formula  symmetry  system  theory  remark  result
In2GaN3  P3m1  neutral H interstitial, 36-atom cell, from the pure elements  SevenNet-0 (machine-learned potential)  -  defect formation enthalpy ΔHf 0.27 eV
In2AlP3  P3m1, #156  V_{P}^× defect (next to 4 In), calculated in a cell of 24 atoms  DFT (PBE)  doubtful: the moment doesn't fit the electron count, so bands are partly filled on this k-mesh  computed largest energy gap near the Fermi level 0.338 eV; computed energy gap between occupied and unoccupied states 0.000 eV